Simulation summary

formula & space group & system & method & mean Fermi velocity v$_F$ [×10⁵ m/s] \\
\hline
LuRu$_2$Si$_2$ & I4/mmm & DFT-r2SCAN optimised crystal structure & r2SCAN meta-GGA & 5.89 \\
LuPtIn & P$\bar{6}$2m & DFT-r2SCAN optimised crystal structure & r2SCAN meta-GGA & 5.23 \\
half-Heusler MgCuSb & - & DFT-r2SCAN optimised crystal structure & HSE06 hybrid DFT & 6.24 \\
CaPd$_2$As$_2$ & I4/mmm & DFT-r2SCAN optimised crystal structure & HSE06 hybrid DFT & 8.39 \\
skutterudite-type nickel triphosphide & - & DFT-r2SCAN optimised crystal structure & r2SCAN meta-GGA & 3.12 \\
PdGa & P213 & r2SCAN structure & r2SCAN with spin–orbit coupling & 7.10 \\
D023 zirconium trialuminide & - & DFT-r2SCAN optimised crystal structure & r2SCAN with spin–orbit coupling & 7.77 \\
WBe$_{12}$ & I4/mmm & DFT-r2SCAN optimised crystal structure & r2SCAN with spin–orbit coupling & 7.85 \\